DFT results

half-Heusler ScAuSn (F4̄3m) by GGA-PBE -> unit-cell edge length a 6.512 angstrom, ρ 8.673 g/cm³, nearest-neighbor distance averaged over all atoms 2.820 angstrom, minimum first-shell coordination distance d_min of Sn 2.820 angstrom, maximum first-shell bond length around tin 2.820 angstrom; vs experiment: a = 6.422 Å (MgAgAs type, X-ray powder diffraction)
palmierite-type Sr₃V₂O₈, +1.2% uniaxial strain along [0001] by GGA-PBEsol -> conduction-band effective mass 2.01 m0